Within r2SCAN with HSE06 band edges, the point defect F$_\text{O}$ in AgCd$_{2}$AlO$_{4}$ [#121] (μ$_{i}$ fixed by the host's decomposition phases) is found to have an E$_{form}$ (E$_{F}$ at midgap) of 0.02 eV.
Within DFT-r2SCAN, Ti$_{4}$C$_{3}$N(210) [#221] (terminated by Ti$_{2}$CN over Ti$_{2}$C$_{2}$) is found to have an electron work function of 3.41 eV.
Within r2SCAN with HSE06 band edges, the point defect Os$_\text{i}$ in LiMg$_{4}$Os$_{2}$H$_{13}$ [#194] (μ$_{i}$ fixed by the host's decomposition phases) is found to have an E$_{form}$ (E$_{F}$ at midgap) of 3.08 eV.
Within r2SCAN+rVV10, SbAsO$_{4}$(011) [#11] (terminated by Sb over O and 2 O) is found to have a γ$_{surf}$ of 0.59 J/m².
B on Sn's site in Sr2Sn [Pnma] was studied in r2SCAN with HSE06 band edges, where its no. of unpaired electrons for defect charge 0 equals 1 and its no. of unpaired electrons for defect charge -1 equals 0.00.
Within DFT-HSE06, a vanadium substitutional on Be in wurtzite beryllium monoxide is found to have a trap level E$_{t}$ − E$_{v}$ (+2/+3) of 0.41 eV, a trap depth E$_{c}$ − E$_{t}$ (+2/+3) of 9.16 eV, a trap level E$_{t}$ − E$_{v}$ (+1/+2) of 1.78 eV, a trap depth E$_{c}$ − E$_{t}$ (+1/+2) of 7.79 eV, a trap level E$_{t}$ − E$_{v}$ (0/+1) of 5.17 eV and a trap depth E$_{c}$ − E$_{t}$ (0/+1) of 4.40 eV.
The point defect N$_\text{O}$ in Mg$_{2}$(BO$_{3}$)F [#62] (4c (0.24, 0.25, 0.0)) was studied in r2SCAN with HSE06 band edges, where its FWHM at room temperature of the luminescence from electron capture by a centre of charge 0 equals 0.91 eV.
The point defect V$_\text{Nb}$ in SrNb$_{2}$O$_{4}$ [#57] (4d site at (0.16, 0.75, 0.25), at the chemical potential limit giving the lowest defect formation energy) was studied in r2SCAN with HSE06 band edges, where its defect formation energy of the -3 charge state for E$_{F}$ at the valence band edge equals 6.30 eV.
Within DFT-r2SCAN, the neutral point defect V$_\text{Ag}$ in ZrCu$_{4}$Ag [#216] (Ag-rich) (remark: ends as Cu on Ag's site beside a vacancy of Cu) is found to have an E$_{form}$ of 1.40 eV.
A random alloy of Ga0.622Al0.378Sb [F-43m] was studied in r2SCAN+rVV10, where its atomic volume equals 28.7 Å3/atom.
Within r2SCAN with HSE06 band edges, interstitial Li in cubic BAs [F-43m] is found to have a trap level E$_{t}$ − E$_{v}$ (0/+1) of 1.79 eV and a trap depth E$_{c}$ − E$_{t}$ (0/+1) of 0.04 eV.
Within r2SCAN+rVV10 with HSE06 band edges, the point defect Br$_\text{Te}$ in GeNb$_{2}$Te$_{4}$ [#14] (4e (0.37, 0.74, 0.12)) is found to have a trap level E$_{t}$ − E$_{v}$ (0/+1) of 0.13 eV and a trap depth E$_{c}$ − E$_{t}$ (0/+1) of 0.11 eV.